Calculated properties

According to PET-MAD-S 1.6 (machine-learned potential), CaPb3Cu4As4F4 (I4mm) has an energy of formation of -1.19 eV per atom.
At the SCAN+rVV10 level, cubic KNa2P (Fm-3m) (remark: doubtful: it includes the strain energy of another functional's geometry) shows an energy of formation of -0.42 eV per atom.
At the BLYP level, orthorhombic BiInSe3 (Pnma) (remark: doubtful: it includes the strain energy of another functional's geometry) shows an energy of formation of -0.40 eV per atom.
At the PET-MAD-S 1.6 (machine-learned potential) level, monoclinic Bi3Sb2Te2 (C2/m) shows an energy of formation of -0.06 eV per atom.
At the HSE06 level, MgLaAg (P-62m) (remark: doubtful: it includes the strain energy of another functional's geometry) shows an energy of formation of -0.29 eV per atom.
According to BLYP, orthorhombic IrMn2Sc3Sn3 (Amm2) (remark: doubtful: it includes the strain energy of another functional's geometry) has an energy of formation of -0.36 eV per atom.
According to r2SCAN, orthorhombic Bi4Cu4Hf2O8S3Se (Amm2) has an energy of formation of -1.57 eV per atom.
At the SOGGA level, orthorhombic CuFeGe3Mn (Imma) (remark: doubtful: it includes the strain energy of another functional's geometry) shows an energy of formation of -0.08 eV per atom.
At the HSE06 level, monoclinic CdCs2GeO2S2 (C2) shows an energy of formation of -1.23 eV per atom.
At the SevenNet-0 (machine-learned potential) level, rhombohedral GeMgO6Y2 (R-3) shows an energy of formation of -2.85 eV per atom.
According to HSE06, a 2D form of monoclinic CuNiS4 (C2/c) (layer count 1) (remark: doubtful: it includes the strain energy of another functional's geometry) has an energy of formation of -0.20 eV per atom.
According to r2SCAN, rhombohedral F6MoSr (R-3) has an energy of formation of -3.26 eV per atom.
At the vdW-DF-C09 level, orthorhombic GeLaNNi2 (Cmcm) (remark: doubtful: it includes the strain energy of another functional's geometry) shows an energy of formation of -0.86 eV per atom.
According to LDA, tetragonal Ge2RhYZn (I-4m2) has an energy of formation of -0.71 eV per atom.
According to BLYP, Sc2Al3InTe8 (C2/m) (remark: doubtful: it includes the strain energy of another functional's geometry) has an energy of formation of -0.69 eV per atom.
At the PBEsol level, monoclinic Ag10AuPt (Cm) shows an energy of formation of -0.01 eV per atom.
At the PBEsol level, UB2C (Pmma) shows an energy of formation of -0.40 eV per atom.
At the MS-B86bl level, tetragonal FeNiPt2 (I-4m2) (remark: doubtful: it includes the strain energy of another functional's geometry) shows an energy of formation of -0.22 eV per atom.
At the HSE06 level, hexagonal AlCu3Nb2 (P6_3/mmc) (remark: doubtful: it includes the strain energy of another functional's geometry) shows an energy of formation of -0.10 eV per atom.
At the PBEsol level, tetragonal CaPt3Si (I4mm) shows an energy of formation of -0.93 eV per atom.
At the rSCAN level, orthorhombic Ge3Ta3Ti2V (Amm2) (remark: doubtful: it includes the strain energy of another functional's geometry) shows an energy of formation of -0.46 eV per atom.
According to r2SCAN, tetragonal CoNiRu2Si4Sr4 (I-42m) has an energy of formation of -0.56 eV per atom.
According to PBEsol, Ga3Al3SbP2As3 (Cm) has an energy of formation of -0.35 eV per atom.
According to PBEsol, clinopyroxene Ge2NaO6Sc has an energy of formation of -2.28 eV per atom.